Simulation summary

At the r2SCAN on r2SCAN+rVV10 geometries level, a surface As atom (bonded to S and 2 Ga; level with the surface's top heavy atom; one of 4 alike) of GaAs(100)-(2×2), ending in As-S pairs shows a Bader charge of As (ground state) of -0.10 e and a Bader charge of As (with the core hole, counting its charge) of -0.21 e.